At the Eliashberg theory (on r2SCAN's linear response, with PBEsol's spin-orbit correction) level, SbTeSe4 in P2/m shows a ξ_clean (r²SCAN, incl. spin-orbit coupling correction, if any) of 38 nm, a λ⟨ω²⟩ (r2SCAN, with any SOC correction) of 104 meV² and an α²F-weighted log-average phonon energy from r2SCAN, including any correction for SOC of 8.4 meV.

At the Eliashberg theory (on r2SCAN's linear response, with PBEsol's spin-orbit correction) level, W3B2 in P4/mbm shows a ξ_clean (r²SCAN, incl. spin-orbit coupling correction, if any) of 63 nm, a λ⟨ω²⟩ (r2SCAN, with any SOC correction) of 676 meV² and an ω_log of 20.6 meV.

According to Eliashberg theory (on r2SCAN's linear response, with PBEsol's spin-orbit correction), LuPdIn in P-62m has a ξ_clean (r²SCAN, incl. spin-orbit coupling correction, if any) of 341 nm, a λ⟨ω²⟩ (r2SCAN, with any SOC correction) of 70 meV² and an α²F-weighted log-average phonon energy from r2SCAN, including any correction for SOC of 9.2 meV.

According to Eliashberg theory (on r2SCAN's linear response, with PBEsol's spin-orbit correction), La2Cu2Hg in Cmmm has a ξ_clean (r²SCAN, incl. spin-orbit coupling correction, if any) of 97 nm, a λ × mean-squared phonon energy of 64.5 meV² and an α²F-weighted log-average phonon energy from r2SCAN, including any correction for SOC of 7.0 meV.

According to Eliashberg theory (on r2SCAN's linear response, with PBEsol's spin-orbit correction), 1T-RhTe2 in P-3m1 has a ξ_clean (r²SCAN, incl. spin-orbit coupling correction, if any) of 160 nm, a λ⟨ω²⟩ (r2SCAN, with any SOC correction) of 123 meV² and an α²F-weighted log-average phonon energy from r2SCAN, including any correction for SOC of 8.9 meV.

At the Eliashberg theory (on r2SCAN's linear response, with PBEsol's spin-orbit correction) level, tin sesquiselenide in P-3m1 shows a ξ_clean (r²SCAN, incl. spin-orbit coupling correction, if any) of 131 nm, a λ⟨ω²⟩ (r2SCAN, with any SOC correction) of 81 meV² and an α²F-weighted log-average phonon energy from r2SCAN, including any correction for SOC of 8.2 meV.

At the Eliashberg theory (on r2SCAN's linear response, with PBEsol's spin-orbit correction) level, Zr2Ta2C3 in C2/m (spin-orbit: if heavy) shows a ξ_clean (r²SCAN, incl. spin-orbit coupling correction, if any) of 553 nm and a λ⟨ω²⟩ (r2SCAN, with any SOC correction) of 852 meV².

According to Eliashberg theory (on r2SCAN's linear response, with PBEsol's spin-orbit correction), Rh5Pt2 in C2/m (spin-orbit: if heavy) has a ξ_clean (r²SCAN, incl. spin-orbit coupling correction, if any) of 615 nm and a λ⟨ω²⟩ (r2SCAN, with any SOC correction) of 168 meV².

At the Eliashberg theory (on r2SCAN's linear response, with PBEsol's spin-orbit correction) level, Tl12As in Im-3 shows a ξ_clean (r²SCAN, incl. spin-orbit coupling correction, if any) of 17 nm, a λ⟨ω²⟩ (r2SCAN, with any SOC correction) of 46 meV² and an ω_log of 2.84 meV.

At the Eliashberg theory (on r2SCAN's linear response, with PBEsol's spin-orbit correction) level, hafnium monoboride in Cmcm (spin-orbit: if heavy) shows a ξ_clean (r²SCAN, incl. spin-orbit coupling correction, if any) of 3650 nm and a λ⟨ω²⟩ (r2SCAN, with any SOC correction) of 505 meV².

According to Eliashberg theory (on r2SCAN's linear response, with PBEsol's spin-orbit correction), W2Si in I4/mcm (spin-orbit: if heavy) has a ξ_clean (r²SCAN, incl. spin-orbit coupling correction, if any) of 172 nm, a relative width of the superconducting gap distribution on the Fermi surface in r2SCAN, with any spin-orbit coupling correction of 41 % and a λ⟨ω²⟩ (r2SCAN, with any SOC correction) of 270 meV².

According to Eliashberg theory (on r2SCAN's linear response, with PBEsol's spin-orbit correction), HfZrN2 in R-3m has a ξ_clean (r²SCAN, incl. spin-orbit coupling correction, if any) of 52 nm, a λ⟨ω²⟩ (r2SCAN, with any SOC correction) of 1164 meV² and an α²F-weighted log-average phonon energy from r2SCAN, including any correction for SOC of 25.8 meV.

According to Eliashberg theory (on r2SCAN's linear response, with PBEsol's spin-orbit correction), WRu3 in P6_3/mmc has a ξ_clean (r²SCAN, incl. spin-orbit coupling correction, if any) of 26 nm, a λ⟨ω²⟩ (r2SCAN, with any SOC correction) of 341 meV² and an ω_log of 17.7 meV.

At the Eliashberg theory (on r2SCAN's linear response, with PBEsol's spin-orbit correction) level, AuSb in P63/mmc (spin-orbit: if heavy) shows a ξ_clean (r²SCAN, incl. spin-orbit coupling correction, if any) of 252 nm, a relative width of the superconducting gap distribution on the Fermi surface in r2SCAN, with any spin-orbit coupling correction of 22 % and a λ⟨ω²⟩ (r2SCAN, with any SOC correction) of 63 meV².

At the Eliashberg theory (on r2SCAN's linear response, with PBEsol's spin-orbit correction) level, Ba2PtAl in Amm2 (spin-orbit: if heavy) shows a ξ_clean (r²SCAN, incl. spin-orbit coupling correction, if any) of 171 nm, a relative width of the superconducting gap distribution on the Fermi surface in r2SCAN, with any spin-orbit coupling correction of 48 % and a λ × mean-squared phonon energy of 89.8 meV².

At the Eliashberg theory (on r2SCAN's linear response, with PBEsol's spin-orbit correction) level, Hf4N3 in R-3m (spin-orbit: if heavy) shows a ξ_clean (r²SCAN, incl. spin-orbit coupling correction, if any) of 160 nm, a relative width of the superconducting gap distribution on the Fermi surface in r2SCAN, with any spin-orbit coupling correction of 69 % and a λ⟨ω²⟩ (r2SCAN, with any SOC correction) of 810 meV².

At the Eliashberg theory (on r2SCAN's linear response, with PBEsol's spin-orbit correction) level, ThIr2Ge2 in P4/nmm shows a ξ_clean (r²SCAN, incl. spin-orbit coupling correction, if any) of 131 nm, a λ⟨ω²⟩ (r2SCAN, with any SOC correction) of 126 meV² and an α²F-weighted log-average phonon energy from r2SCAN, including any correction for SOC of 11.0 meV.

According to Eliashberg theory (on r2SCAN's linear response, with PBEsol's spin-orbit correction), Tl5Pb4 in I4/mmm has a ξ_clean (r²SCAN, incl. spin-orbit coupling correction, if any) of 58 nm, a λ⟨ω²⟩ (r2SCAN, with any SOC correction) of 37 meV² and an ω_log of 3.85 meV.

At the Eliashberg theory (on r2SCAN's linear response, with PBEsol's spin-orbit correction) level, HfZr9In2 in P4/mmm shows a ξ_clean (r²SCAN, incl. spin-orbit coupling correction, if any) of 144 nm, a λ⟨ω²⟩ (r2SCAN, with any SOC correction) of 126 meV² and an α²F-weighted log-average phonon energy from r2SCAN, including any correction for SOC of 13.0 meV.

According to Eliashberg theory (on r2SCAN's linear response, with PBEsol's spin-orbit correction), ZrNbHgC in P6_3mc (spin-orbit: if heavy) has a ξ_clean (r²SCAN, incl. spin-orbit coupling correction, if any) of 609 nm and a λ⟨ω²⟩ (r2SCAN, with any SOC correction) of 394 meV².

According to Eliashberg theory (on r2SCAN's linear response, with PBEsol's spin-orbit correction), Heusler YAu2In in Fm-3m has a ξ_clean (r²SCAN, incl. spin-orbit coupling correction, if any) of 259 nm, a λ⟨ω²⟩ (r2SCAN, with any SOC correction) of 54 meV² and an α²F-weighted log-average phonon energy from r2SCAN, including any correction for SOC of 5.0 meV.

At the Eliashberg theory (on r2SCAN's linear response, with PBEsol's spin-orbit correction) level, Ti3TaN in Pm (spin-orbit: if heavy) shows a ξ_clean (r²SCAN, incl. spin-orbit coupling correction, if any) of 714 nm and a λ⟨ω²⟩ (r2SCAN, with any SOC correction) of 295 meV².

According to Eliashberg theory (on r2SCAN's linear response, with PBEsol's spin-orbit correction), CaAu2Zn3 in P6/mmm has a ξ_clean (r²SCAN, incl. spin-orbit coupling correction, if any) of 340 nm, a λ⟨ω²⟩ (r2SCAN, with any SOC correction) of 81 meV² and an α²F-weighted log-average phonon energy from r2SCAN, including any correction for SOC of 9.3 meV.

According to Eliashberg theory (on r2SCAN's linear response, with PBEsol's spin-orbit correction), ZrTa2C3 in P-3m1 (spin-orbit: if heavy) has a ξ_clean (r²SCAN, incl. spin-orbit coupling correction, if any) of 103 nm, a relative width of the superconducting gap distribution on the Fermi surface in r2SCAN, with any spin-orbit coupling correction of 21 % and a λ⟨ω²⟩ (r2SCAN, with any SOC correction) of 1240 meV².